Computed values

* SnPd5 (space group C2/m, no. 12): OFR2 (remark: doubtful: it includes the strain energy of another functional's geometry) formation energy -0.35 eV/atom
* titanium orthosilicate (space group Cmmm, no. 65): AM05 volume 9.2 Å³/atom
* CrNb7 (space group I4/mmm, no. 139): OFR2 volume 16.8 Å³/atom
* Sn4H8N2S2 (space group C2/c, no. 15), biaxially strained by +2% in the (001) plane: r2SCAN meta-GGA theoretical smallest direct gap 2.165 eV
* Pb6Cd4Se4TeS5 (space group Pm), -3% uniaxial strain along [100]: HSE06 hybrid DFT longest distance from Cd to its first shell of neighbours 3.010 Å
* ZnSrF4 (space group I41/a, no. 88): HSE06 hybrid DFT theoretical band gap 7.56 eV
* In2PAs (space group P-3m1): EV93 theoretical band gap 0.00 eV
* SnSiAs2 (space group I-42d): vdW-DF-cx density of states within about 0.2 eV of the Fermi level 0.087 states/eV per atom
* AgCoLa2 (space group P21/m, no. 11), +1.5% strain applied along the [010] axis: PET-OMat-S (machine-learned potential) (remark: doubtful: it relaxed to a cell whose proportions differ from the given one's by over 8%) volume 25.8 Å³/atom
* Ag3CuAl4 (space group Pmmm): GGA-PBEsol volume 15.5 Å³/atom
* Rh3CoP4S4 (space group R3, no. 146): HSE06 hybrid DFT formation energy -0.86 eV/atom
* MoMn2N (space group R3m, no. 160): r2SCAN meta-GGA (remark: doubtful) volume 11.3 Å³/atom
* PtCoMnMg (space group P42/mmc, no. 131): GGA-PBEsol density 10.35 g/cm³, mean distance to the nearest neighbour 2.594 Å
* LaH2I (space group R-3m, no. 166): rev-vdW-DF2 volume 20.5 Å³/atom
* Ni2BaSi (space group R3m, no. 160): vdW-DF2 (remark: doubtful: it includes the strain energy of another functional's geometry) formation energy -0.31 eV/atom
* Al2Fe2La2C (space group C2/m, no. 12): MACE-MPA-0 (machine-learned potential) (remark: doubtful: it relaxed to a cell whose proportions differ from the given one's by over 8%) lowest optical phonon at the zone centre (negative if imaginary) 92.76 cm⁻¹
* Al5InP2As4 (space group P3m1, no. 156): r2SCAN meta-GGA electron effective mass 0.35 m_e
* Na2InAlS4 (space group I-4): LDA+SOC electron effective mass 0.29 m_e
* Pb3SnIn2Fe6 (space group Imm2, no. 44), pressure: 9 GPa: HSE12 (remark: not the ground state) density of states within about 0.4 eV of the Fermi level 0.283 states/eV per atom, spin polarisation near the Fermi level -5.48 %, largest spin moment on one atom 2.936 μB
* CoPS (space group Pmn21): WC volume 13.2 Å³/atom
* ZnCdMg4S6 (space group P2/m, no. 10), pressure: 2 GPa: SevenNet-l3i5 (machine-learned potential) volume 17.8 Å³/atom
* CdCoO2 (space group P4/mmm): rSCAN magnetic moment 0.75 μB/atom
* Ta4Sb2AsP (space group P-3m1), on the lattice of Hf4Sb2AsP: HSE06 hybrid DFT density of states within about 0.2 eV of the Fermi level 0.504 states/eV per atom
* CoFCl (space group P21/m, no. 11), magnetic moments in a 90° spiral: rev-vdW-DF2 largest spin moment on one atom 2.460 μB, energy relative to the parallel start 78.23 meV per Co atom
* Ag2CaSi2 (space group I4/mmm, no. 139), biaxially strained by +2.4% in the (100) plane: rVV10 density of states within about 0.2 eV of the Fermi level 0.299 states/eV per atom
* Cu2MoTi5 (space group I4/mmm, no. 139): EAM (force field) lowest optical phonon at the zone centre (negative if imaginary) 102.2 cm⁻¹
* Bi5InCa2 (space group I4/mmm, no. 139): vdW-DF2 bulk modulus 33 GPa
* Li4PbP2 (space group R-3m): DFT-LDA density of states within about 0.2 eV of the Fermi level 0.326 states/eV per atom
* Al4B2P5Sb (space group P3m1, no. 156): r2SCAN meta-GGA density 3.013 g/cm³, mean distance to the nearest neighbour 2.210 Å, lattice constant a 3.709 Å, lattice constant c 18.79 Å, mean distance from the Al site to its first shell of neighbours 2.364 Å
* YCd2SrTe4 (space group P2/m, no. 10): BEEF-vdW volume 33.8 Å³/atom
* NbZnF6 (space group Fm-3m, no. 225): optB86b-vdW formation energy -2.76 eV/atom
* ordered SnSe0.5Te0.5, 2D form, biaxially strained in plane by +1.2%: HSE06 hybrid DFT electron affinity 3.43 eV